tetragonal (P42/nmc) Hf0.5Zr0.5O2 with La on 12.5% of the cation sites and compensating vacancies on 3.12% of the O sites, clamped to the polar phase's (111) plane at 0% biaxial strain, in its own lowest orientation, one quasi-random Hf14Zr14La4O62 cell; r2SCAN+rVV10 (remark: this method missed its lab check; the tetragonal cell is distorted, and is tetragonal only on average); energy difference from the polar Pca2_1 film, E − E_film(Pca2_1): -29.9 meV per formula unit
Cl transfer to the surface (RuCl₄* → RuCl₃* + Cl*) on the Al-terminated RuAl(100) slab with a preadsorbed H layer of 16.7 atoms nm⁻², periodic surface cell of 1.07 square nanometres; rev-vdW-DF2 (remark: this method missed its lab check on clean surfaces' barriers; the layer rearranges into a higher form than its reference, and a lower one may exist; any barrier to entering the layer is left out); ETS − E(gas-phase reactant): -6.36 eV